* amorphous In-Ga oxide (In:Ga = 3:1), H atom (neighbours Ga at 1.62 Å (which has 3 O), In at 1.95 Å (5 O); nearest O at 2.51 and 2.65 Å; H at 2.10 Å) at an O vacancy holding two H (charge 0; as two H on metals; the missing O was bonded to 2 In and 2 Ga; nearest metals Ga at 2.1 Å, In at 2.1 Å, Ga at 2.2 Å, In at 2.5 Å and Ga at 3.3 Å): r2SCAN (remark: such values missed their lab check, which had only other elements; a learned potential made the glass) NQCC C_Q for ²H 0.093 MHz, electric-field-gradient (EFG) asymmetry η 0.02
* CHOH on the Al/Ni-terminated (110) surface of NiAl: rev-vdW-DF2 shortest C-Ni distance (adsorbate C, surface Ni) 1.94 Å, shortest C-Al distance (adsorbate C, surface Al) 2.01 Å, shortest O-Al distance (adsorbate O, surface Al) 1.93 Å, C-H bond length of the adsorbed species 1.10 Å, C-O bond length of the adsorbed species 1.54 Å, O-H bond length of the adsorbed species 0.98 Å
* the reaction SiI2CH2CHCH2* → CH2CHCH2* + SiI2* on Ni/Si-terminated NiSi(111): rev-vdW-DF2 (remark: this method missed its lab check; no saddle was found on the path) peak energy of the proposed reaction pathway with respect to the adsorbed reactant 1.32 eV
* •N≡Al2Ga center near the Si3N4 interface with polar Al0.25Ga0.75N surfaces, 0.8 Å into the Al0.25Ga0.75N from interface 2, the N face, (000-1), of Al0.25Ga0.75N against Si3N4, total charge 0, reaction: N-H + H′2 → N-H′ + HH′: r2SCAN (remark: one path at one site in one model; an end point may not be fully relaxed; more than one step, with one saddle converged; not checked against measurements) transition-state energy E_TS referenced to the isolated neutral passivated dangling bond and H2(g) 1.21 eV
* bare Si(100), with buckled dimers (p(2×2)), Ta atom (bonded to 5 Cl, and to Si of the surface) of intact adsorbed TaCl5, coverage 0.85 per nm²: r2SCAN on r2SCAN+rVV10 geometries (remark: partly dissociated, with a bond stretched by over 18%; at best metastable, as a reacted form is lower) Bader atomic charge q(Ta) in the electronic ground state 2.13 e
* initially bare TiN(100), then modified (N replaced by 3 Cl: 2.8 per nm²), recoil ejection of Cl from the surface, kick along the outward normal to the Cl atom, which has 2 Cl-Ti bonds to the surface and is outermost, 0.71 nm² cell at 0 K, one trajectory after a recoil of 6.832 eV: r2SCAN molecular dynamics (remark: the fragment may still share charge with the slab where its flight was stopped) change in potential energy ΔU at t = 75.65 fs 4.02 eV, change in potential energy ΔU at t = 93.2 fs 4.37 eV, change in potential energy ΔU at t = 109.17 fs 4.53 eV
* polar orthorhombic (Pca21) HfO2 with La on 6.25% of the cation sites and compensating vacancies on 1.56% of the O sites, (111) film at -3% biaxial strain, one quasi-random Hf30La2O63 cell: LDA (remark: not checked against measurements) lattice constant a 5.147 Å, lattice constant b 4.963 Å, unit-cell dimension along the c axis 5.023 Å
* H3PO4-mediated Ta–O bond scission in the Ta2O5 model cluster TaO(OH)2-OTaO(OH)2 in water, 3 added explicit waters, c(etchant) = 1 mol/L, via initial addition of the new group to the metal: PBE0-D3(BJ)/SMD//B3LYP-D4 (remark: this method missed its lab check; includes the metal's uptake of water; the metal may hold too few waters; forms with a further bridge, which can be much lower, were left out) ΔG of the reactant complex vs. separated reactants (25 °C) -64.9 kJ mol⁻¹, Gibbs energy of activation Δ‡G for TS1 measured from the isolated reactants (formation of the Ta-O bond, 25 °C) -50.9 kJ mol⁻¹, relative free energy ΔG of IM1 at 25 °C (bond still intact, new ligand other than water at the metal centre, separated reactants taken as zero) -82.3 kJ mol⁻¹, ΔG(TS2, 2 H transfers) vs. separated reactants at 25 °C -59.4 kJ mol⁻¹, G_rel of intermediate 2 after coordination of a new non-water ligand to the metal and before bond cleavage (25 °C, reference: separated reactants) -79.2 kJ mol⁻¹, free energy at 25 °C of the third activated complex (cleavage of the Ta-O bond) with the separated reactants taken as zero -41.1 kJ mol⁻¹
* hexagonal Pd2Si (palladium silicide) (space group P-62m), Si randomly substituted for Pd, c = 5.8/100 per lattice site, or 9% relative to Pd sites only: r2SCAN on PBEsol geometries (remark: many defects may have changed form on relaxing; a cell changed shape, which a film might not allow) N(E_F) 0.24 states/(eV atom)
* amorphous Ga-Zn oxide (Ga:Zn = 1:5), H atom (neighbours Zn at 1.58 Å (which has 2 O), Ga at 1.85 Å (4 O); nearest O at 2.48 and 2.56 Å) at an O vacancy holding one H (charge 0; as H on metal; the missing O was bonded to 1 Ga and 3 Zn; nearest metals Ga at 1.7 Å, Zn at 2.1 Å, Zn at 2.1 Å, Zn at 2.5 Å and Ga at 3.2 Å): r2SCAN (remark: a learned potential made the glass; this form is never the stable one in HSE06) atomic s spin population ρ_s in the PAW sphere 0.011 electrons
* Ru_2/θ-TaN(0001)-Ta (clean surface, Ta-terminated), most favorable adsorption geometry found, cluster unreacted with the surface: PBEsol (remark: the same calculation in r2SCAN+rVV10 missed its lab check) energy gain per atom on clustering of isolated adatoms (positive if clustering is favorable) -0.16 eV, energy cost of splitting off one atom as an isolated adatom -0.31 eV, formation energy per atom relative to the bulk metal 0.01 eV, cluster binding energy per atom with respect to atoms in vacuum (> 0 if bound) 7.76 eV
* one H2O molecule on free-standing monolayer h-BN with a ten-atom hole (two fused rings) whose 8 rim atoms each carry one H, the relaxed defect's two sides differ, and one is called the upper: rev-vdW-DF2 on r2SCAN+rVV10 geometries (remark: r2SCAN+rVV10 missed its lab check on the few such cases measured; the molecule can also react with the sheet) adsorption energy (in its physisorption well on the upper side, negative if bound) -0.340 eV